Simulation summary

We ran HSE06+D3 on Cs3BP2 (space group C2/c) and found that its calculated least direct gap is 2.58 eV, its calculated band gap with spin-orbit coupling is 2.53 eV, its density is 3.78 g/cm³ and its energy above competing phases is -83 meV/atom. Experiment gives Cs3BP2 (monoclinic) a density of 3.548 g/cm³ (single crystal, X-ray density).

We ran HSE06 on the yttrium bismuth technetium oxide Y₆Bi₁₇TcO₃₆ (space group #1) and found that its calculated least direct gap is 2.79 eV.

When Na₂Te₄O₉ (space group #2) is calculated with HSE06, the calculated least direct gap is 4.38 eV and the calculated band gap with spin-orbit coupling is 4.20 eV.

When MgSiO₃ post-perovskite (space group #63) is calculated with HSE06, the calculated least direct gap is 7.13 eV. In the lab, MgSiO3 (enstatite, Pbca) shows a band gap of 8.8 eV (300 K, normal-incidence specular reflectance).